DFT results

With a mean-field microkinetic model on optB88-vdW//rev-vdW-DF2 (worse than guessing on published processes), we obtain for thermal ALD of TiSi₂ on Si-terminated C54 TiSi₂(111) using TiBr₄ followed by Si₂H₆ (doses: 10 Pa for 2 s then 100 Pa for 10 s, with 5 s purges) (remark: this model missed its lab check; some by-products' volatility is assumed; saturation is unsure, as dense layers rebuild the surface; no growth of TiSi2; that may be false, as this functional puts deposition too far uphill) a net Si growth per cycle (400 °C) of 0.021 atoms/nm² and a net Ti growth per cycle (400 °C) of 0.010 atoms/nm².
Calculations on the gas-phase ion-pair formation e⁻ + Te(iPr)F → Te(iPr)⁺ + F⁻ + e⁻ with CCSD(T)//ωB97X-D3(BJ) (remark: not checked against measurements) yield a thermochemical threshold energy at 0 K of 8.36 eV.
With HSE06 on r2SCAN geometries, we obtain for an O atom (bonded to 3 In; 3.89 Å from the defect) at interstitial H (charge -1; as H on metal; nearest metals In at 1.9 Å, In at 1.9 Å, Zn at 2.8 Å, Zn at 2.9 Å and In at 3.1 Å) in indium zinc oxide (amorphous, 5 In per 1 Zn) (remark: such values missed their lab check; a learned potential made the glass; usually not the lowest form at this charge; includes a lasting rearrangement of the glass) a quadrupole coupling C_Q of ¹⁷O of 4.98 MHz.
With r2SCAN with half a core hole, we obtain for an O atom (neighbours Ga at 1.87 Å (which has 4 O), Ga at 2.04 Å (5 O), Zn at 2.24 Å (5 O), In at 2.25 Å (6 O), Zn at 2.48 Å (3 O); 3.72 Å from the defect) at an O vacancy (charge 0; the missing O was bonded to 1 In and 2 Zn; nearest metals Zn at 1.4 Å, In at 1.7 Å, Zn at 1.8 Å, In at 3.2 Å and Zn at 3.5 Å) in amorphous phase of InGaZnO₄ (270 K/ps quench) (broadening width 1 eV, energies corrected to reproduce the experimental peak in ZnO) (remark: such values missed their lab check; a learned potential made the glass; the structure isn't a minimum in HSE06) an onset of the O K-edge absorption (where the cross-section reaches 0.25 Mb) of 532.10 eV, a centroid of the O K-edge absorption (over 528 to 548 eV) of 538.77 eV, a peak energy of the O K-edge absorption (1st of 2 peaks) of 534.7 eV and a peak energy of the O K-edge absorption (2nd of 2 peaks) of 538.9 eV.
Calculations on flat, uncovered (100) face of NiAl in the CsCl structure, ending in a layer of Al atoms ((1×1) slab) with PBEsol + Boltzmann transport (remark: the same calculation in r2SCAN missed its lab check on pure metals) yield a diffuseness 1 - p of electron scattering (share of drift momentum lost, 0 if specular) of 0.023, an added resistivity times thickness per surface of a thick film of 0.27 μΩ cm nm, a diffuseness 1 - p of electron scattering (share of drift momentum lost, 0 if specular) (before relaxation) of 0.028 and an added resistivity times thickness per surface of a thick film (if it were fully diffuse) of 11.46 μΩ cm nm.
With r2SCAN+rVV10, we obtain for a polar o-phase (Pca21) Hf₀.₅Zr₀.₅O₂ (001) layer between two grounded Si-terminated WSi₂ (001) contacts (8 cation planes thick, ordered alloy, tetragonal WSi2 strained to fit the film, abrupt single-domain model, polarization counted from cubic fluorite, polarized from bottom to top, with one O moved from the film's outermost layer into the electrode at the top interface, one per 53 Å², neutral cell, planes counted from the interface that the polarization points away from) (remark: not checked against measurements) a defect-induced band shift relative to the Fermi level in cation plane 1 of -0.09 eV, a defect-induced band shift relative to the Fermi level in cation plane 2 of -0.17 eV, a defect-induced band shift relative to the Fermi level in cation plane 3 of -0.25 eV, a defect-induced band shift relative to the Fermi level in cation plane 4 of -0.32 eV, a defect-induced band shift relative to the Fermi level in cation plane 5 of -0.38 eV and a defect-induced band shift relative to the Fermi level in cation plane 6 of -0.44 eV.
Calculations on Σ3 (111̄)/(1̄1̄5)[11̄0] ATGB in fcc Rh with DFT-PBEsol (remark: not checked against measurements) yield a work of separation of 4.00 J/m².
With r2SCAN on HSE06 geometries, we obtain for the boron–aluminum complex (B_Si–Al_Si) in diamond cubic elemental silicon (No. 227) (charge -1, spin 1/2, about C3v symmetry, nucleus: Si with 1 B at 2.04 Å and 3 Si at 2.39 to 2.40 Å, 2.04 Å from the atom with the most spin, mean of 3 alike) (remark: probably depends on the cell's size) a net spin on the atom (in its Voronoi cell) of 0.011 electrons.
With DFT-r2SCAN, we obtain for the fcc Cu(111) / 7 atomic planes of Ta-terminated rock-salt TaN(111) / 3 atomic planes of bcc Ta(110) / fcc Cu(111) junction (listed from the bottom up, matched at 19:13:14:19 surface cells, strained by up to 3.9%, each crystal's close-packed rows turned from the last one's by 10° then 16° then 7°, the two leads aligned) (remark: this method missed its lab check; an idealized interface) a work of adhesion (between the lower Cu and the TaN) of 4.04 J/m², a work of adhesion (between the TaN and the Ta) of 5.05 J/m² and a work of adhesion (between the Ta and the upper Cu) of 3.43 J/m².
Calculations on the 16 Ga atoms in amorphous In-Ga-Zn-O (In:Ga:Zn = 4:2:3) (defect-free quenched configuration #4) with r2SCAN with semicore states (remark: such values missed their lab check; a learned potential made the glass) yield a mean size of the quadrupole coupling C_Q of ⁷¹Ga (over all) of 19.4 MHz, a mean size of the quadrupole coupling C_Q of ⁷¹Ga (over the 11 bonded to 4 O) of 21.8 MHz and a mean size of the quadrupole coupling C_Q of ⁷¹Ga (over the 5 bonded to 5 O) of 14.0 MHz.
Calculations on C_i near the SiO₂/4H-SiC interface, polar (0001) and (000-1) faces (1.0 Å into the amorphous SiO2 from interface 1, the Si face, (0001), of 4H-SiC against SiO2, bonded to 1 H + 1 O + 1 Si at charge +2, bonded to 1 O + 3 Si at charge -2) with DFT-HSE06 (remark: one site in one model; shallow levels aren't counted; the defect moves or rebonds away from this site) yield a stable charge with the Fermi level at the VBM of 4H-SiC of 2 e and a stable charge with the Fermi level at the CBM of 4H-SiC of 0.00 e.
Calculations on the gas-phase dissociative ionization e⁻ + RuO2(OH) → RuO2⁺ + OH + 2 e⁻ with r2SCAN-D4//ωB97X-D3(BJ) (remark: not checked against measurements) yield a thermochemical threshold energy at 0 K of 13.33 eV.